Calculated properties

Compound	Space group	Method	Computed Eg (freestanding monolayer) [eV]
WO2Br2	Cc	optB86b-vdW	0.92
hexagonal RhTeCl	P63/mmc	r²SCAN+rVV10	1.73
tetragonal BeTe2	P-421m	rVV10	1.33
trigonal MnTi2Br6	P-31m	r²SCAN+U+rVV10	2.16